Computed values

(100)-oriented Cs3H2F surface in #139, film thickness 4.3 Å by HSE06 -> ionization potential 3.64 eV
(110)-oriented Cu2SiO3 surface in #36, film thickness 4.7 Å by LDA -> ionization potential 6.18 eV
Na2CN2 in C2/m, (010) surface, 9.9 Å film by N12 -> ionization potential 4.08 eV
ZrBrCl, sheet by PBEsol -> ionization potential 4.40 eV
Pb3Se2Te in P-3m1, (11-20) surface, 8.8 Å film by PBEsol -> ionization potential 4.75 eV
(11-20)-oriented Mg2Cd3S4Te surface in #160, film thickness 6.3 Å by HISS -> ionization potential 6.44 eV
(11-20)-oriented MgZn2N2 surface in #164, film thickness 8.3 Å by WC -> ionization potential 4.49 eV
(10-10)-oriented Ca3STe2 surface in #194, film thickness 3.7 Å by PBEsol -> ionization potential 3.73 eV
(11-20)-oriented LaAgSeTe surface in #166, film thickness 11.8 Å by r²SCAN -> ionization potential 4.70 eV
(010)-oriented Ba2NiB2O6 surface in #12, film thickness 7.9 Å by PBEsol -> ionization potential 4.54 eV
K2AgAuTe2 in P-6m2, (11-20) surface, 7.0 Å film by HSE06 -> ionization potential 4.97 eV
AsP in P2/m, sheet, 1 layer by r2SCAN+D3(BJ) -> ionization potential 6.02 eV